| Crystal | Space group | Case | Theory | Result |
|---|---|---|---|---|
| monoclinic Ba2Y2O5 | C2/m | self-trapped hole (STH) | DFT-r2SCAN | E_ST 0.54 eV; level position above the VBM 1.47 eV; structural distortion energy ΔE_dist 0.93 eV; hopping activation energy E_a 0.24 eV |
| Ca3ZnO4 | P4/mmm | (112) surface, ending in CaO over CaZnO2, from the bulk band edges | DFT-HSE06 | conduction band minimum below the vacuum level 0.74 eV |